Simulation summary

Compound	Space group	System	Method	Largest moment of an atom by r2SCAN+U+V [μB]
monoclinic FeB2O3F2	Cm, no. 8	element: Fe	r2SCAN+U+V (U and V by linear response)	3.47
cubic rubidium manganese fluoride	-	element: Mn	r2SCAN+U+V (U and V by linear response)	4.28
CoIBr	I212121	element: Co	r2SCAN+U+V (U and V by linear response)	2.68
hexagonal RbVCl3	P6_3/mmc, no. 194	element: V	r2SCAN+U+V (U and V by linear response)	2.52